* the aqueous oxidation of the Si-Si bond of SiH-Si under the dimer of a nine-atom cage cut from Si(100) and capped with H (a cluster model of silicon) by peracetic acid, 3 further explicit waters, etchant at 1 mol/L, one-step oxidation: ωB97M-V/SMD//B3LYP-D4 (remark: this method missed its lab check) Gibbs energy barrier at 25 °C (largest rise from the reactants or any minimum reached first) 112.8 kJ/mol, log10 of the Eyring rate per bond in s⁻¹ (25 °C, 1 mol/L of etchant) -7.0, log10 of the second-order Eyring rate constant per bond in L mol⁻¹ s⁻¹ (25 °C, dilute limit) -7.0
* hydrolytic cleavage of the tantalum–oxygen bond of the Ta2O5 model compound TaO(OH)2-OTaO(OH)2 facilitated by aqueous NH3, 3 further explicit waters, etchant at 1 mol/L, hydrolysis: ωB97M-V/C-PCM//B3LYP-D4 (remark: this method missed its lab check; rough, as its top isn't a saddle; the metal has fewer neighbors than in many solids, so may react far more easily than its film; the metal may hold too few waters; ωB97M-V's barriers on metals are below measured ones; forms with a further bridge, which can be much lower, were left out) Gibbs energy barrier at 25 °C (largest rise from the reactants or any minimum reached first) 102.2 kJ/mol, log10 of the Eyring rate per bond in s⁻¹ (25 °C, 1 mol/L of etchant) -5.1